Q: What does PBEsol ΔSCF on r2SCAN+rVV10 geometries give for a surface Rh atom (bonded to 9 Rh, and to Si of the adsorbate; 0.1 Å above the adsorbate-free surface's top heavy atom) beside reacted SiMeCl3 (split into CH3Cl2Si (on Rh) and Cl (on Rh)) on Rh(111) (clean surface) (1.01 nm⁻² coverage) (remark: its lab check passed, but had no case like this; other products may be lower)?
A: The core-level Rh 3d5/2 binding energy (from the Fermi level, calibrated to one measured line) is 307.11 eV and the core-level Rh 3d5/2 binding-energy shift (relative to the substrate's own line) is -0.11 eV.